Computed values

Crystal & Symmetry & Functional & Formation energy [eV per atom] \\
\hline
RbK2TeF & #123 & SevenNet-0 (machine-learned potential) & -1.7 \\
CdHg3Sn4S4 & Cm & GGA-PBEsol & -0.2 \\